Computed values

pristine (111) facet of Pd, ordered monolayer of the carboxylic acid C7H6O2 (R-COOH → RCOO* + ½ H2, R = phenyl), grafting density 3.81 molecules/nm², 2 per simulation cell / optB88-vdW on rev-vdW-DF2 geometries (remark: not checked against measurements; r2SCAN+rVV10's magnetism here may be an artefact) / energy change per molecule on reaction of the gas with the uncoated surface (negative if energy is released) -0.80 eV
isolated Sn adatom at the B-type step (triangular microfacet) on Ti(0001) / PBEsol (remark: the same calculation in r2SCAN+rVV10 missed its lab check on metal adatoms; the adatom is metastable, as it's lower once it enters or rearranges the surface) / E$_{ads}$(step foot) relative to the gas-phase atom (negative = exothermic) -5.197 eV
(0001) surface of β-Si$_{3}$N$_{4}$ bearing 6.0 NH$_{2}$ and 6.0 NH per square nanometer, band of the antisymmetric B-H stretch of BH2 bonded to B and N (2 modes per cell) at the reacting site after the step N-H* + B2H6 → N-B2H5* + H2, slab model with a cell area of 1.5 nm² / PBEsol (remark: such values missed their lab check in r2SCAN+rVV10; the product may have lower forms) / harmonic vibrational frequency (intensity-weighted average) 2536 cm^-1
iridium in Fm-3m, cubic, Ge randomly substituted for Ir, defect-to-lattice-site ratio 2.9:100 / PBEsol / typical nearest-neighbor distance d(Ge–Ge) 4.50 Å / typical nearest-neighbor distance from Ge to Ir 2.67 Å / typical nearest-neighbor distance d(Ir–Ir) 2.70 Å
amorphous InGaZnO$_{4}$ surface with 6.9 OH groups per square nanometer, reaction O-H* + SiH2Cl2 → O-SiH2Cl* + HCl (first ligand exchange), computational cell spanning 1.16 nm^2 / r2SCAN+rVV10 (remark: this method missed its lab check on barriers; a higher saddle may lie on the way; one patch of a glass that a learned potential made) / E$_{act}$ (adsorbed reactants → TS) 0.73 eV / energy of the transition state with respect to the infinitely separated reactants -0.38 eV / E(TS) − E(adsorbed products) 0.59 eV / overall barrier E$_{b}$ (biggest climb from any state to a downstream state, up to and including desorption) 0.73 eV
O vacancy near the interface of orthorhombic HfO$_{2}$(100) on amorphous Al$_{2}$O$_{3}$, site bonded to 1 Al and 2 Hf, 0.1 Å on the orthorhombic HfO$_{2}$ side of interface 2 / TASK (remark: one site in one model; the same calculation in HSE06 missed its lab check) / effective correlation energy U_eff at charge state +1 -0.94 eV / effective correlation energy U_eff at charge state 0 1.96 eV
amorphous indium gallium zinc oxide with an atomic ratio of In:Ga:Zn = 1:4:1, O atom (bonded to 1 In and 2 Ga; 3.37 Å from the defect) at an O vacancy holding two H (charge 0; as two H on metals; the missing O was bonded to 1 In, 1 Ga and 2 Zn; nearest metals Zn at 1.9 Å, Zn at 2.0 Å, In at 2.2 Å, Ga at 2.3 Å and Ga at 3.6 Å) / r2SCAN (remark: such values missed their lab check; a learned potential made the glass; includes a lasting rearrangement of the glass) / ¹⁷O quadrupolar coupling constant C_Q 5.41 MHz / η$_{Q}$ 0.24
a 3-atom Fe cluster on 4H-SiC(0001), with one H on each top Si atom, lowest form found, including any reaction with the surface / r2SCAN+rVV10 (remark: it reacts with the surface, and a lower structure may well be missing) / smallest Fe-Fe separation within the cluster 2.26 Å / shortest distance to a surface H atom 1.70 Å / Bader net charge on the supported cluster (positive = electron-deficient) 1.55 e / m$_{s}$ of the cluster (Hirshfeld, net) 9.5 Bohr magnetons / cluster/support interaction energy with the isolated cluster kept at its adsorbed geometry (positive for attraction) 3.64 eV
a-GaZnO (Ga:Zn = 1:1), Zn atom (bonded to 4 O; 3.96 Å from the defect) at interstitial H (charge -1; as H on metal; nearest metals Ga at 1.6 Å, Zn at 2.2 Å, Ga at 2.5 Å, Zn at 2.9 Å and Zn at 3.0 Å) / r2SCAN (remark: not checked against measurements; a learned potential made the glass; usually not the lowest form at this charge; without the cell's charged background, about 0.2 eV higher per unit of positive charge; with the core hole its sign may differ) / initial-state ΔBE(Zn 1s) vs. the Zn mean in the defect-free film -0.79 eV / ΔE$_{B}$(Zn 1s, initial state) with respect to the same site in the defect-free cell -0.18 eV
adsorption system BH$_{2}$OC(CF$_{3}$)(CHC(CF$_{3}$)(O)) on rhodium (100) / r2SCAN+rVV10//rev-vdW-DF2 (remark: the same calculation in rev-vdW-DF2 missed its lab check on binding energies; a lower, chelated state may have been missed; some starts fell apart, so it may be short-lived) / harmonic-oscillator adsorption free energy at 10 Pa, 200 °C -2.00 eV / harmonic-oscillator adsorption free energy at 10 Pa, 300 °C -1.71 eV / harmonic-oscillator adsorption free energy at 10 Pa, 400 °C -1.42 eV
hexagonal gallium nitride, magnesium-vacancy pair (Mg$_{\mathrm{Ga}}$–Vac$_{\mathrm{Ga}}$), spin magnetic moments of 2 and 1 μB in charge states +2 and +1, respectively / HISS (remark: the same atoms are lower as another defect; this method missed its lab check) / ε(2+/1+) − E$_{v}$ 0.98 eV / E$_{c}$ − ε(2+/1+) 3.08 eV
amorphous In-Ga oxide (In:Ga = 1:5), Ga atom (bonded to 5 O; 3.82 Å from the defect) at interstitial H (charge -1; as H on metal; nearest metals Ga at 1.5 Å, Ga at 2.3 Å, Ga at 2.9 Å, Ga at 3.3 Å and In at 3.4 Å) / HSE06 on r2SCAN geometries (remark: such values missed their lab check; a learned potential made the glass; usually not the lowest form at this charge) / quadrupole interaction constant C_Q of the ⁷¹Ga nucleus -16.6 MHz